DFT results

According to r2SCAN+rVV10, a substrate-free ZrO2 film 5 cation layers thick, cut parallel to the (111) plane of the non-polar Pbcn crystal (indexed on a 5.0 × 5.6 × 5.2 Å cell, with 1 HF taken up on each face per 48 Å² cell) (remark: not checked against measurements; the Pbcn crystal isn't quite a minimum; the bare film is only metastable; it may have no barrier to the lower form; sensitive to the arrangement of H; only metastable) has an ionisation energy minus that of the adsorbate-free film (taken from the bulk valence band edge, mean of both sides) of 0.05 eV.
At the HSE06 on r2SCAN+rVV10 geometries level, a free-standing (011) film of 4 cation layers cut from polar orthorhombic (Pca21) Hf0.5Zr0.5O2 (polar axis c, Hf and Zr in alternate planes, with 3 H2O taken up on each face and 1 × (H⁺ taken off on the positive face and H⁺ added on the negative face) per 37 Å² cell) (remark: not checked against measurements; the bare film is only metastable; some molecules are loosely bound and turn easily; sensitive to the arrangement of H) shows an ionisation energy minus that of the adsorbate-free film (taken from the bulk valence band edge, mean of both sides) of 0.29 eV.